Calculated properties

Zr5CuPb3 (space group P63/mcm), at 2 GPa; DFT (PBEsol); theoretical energy gap 0.00 eV
MoVS3Se (space group P3m1); WC; theoretical energy gap 0.00 eV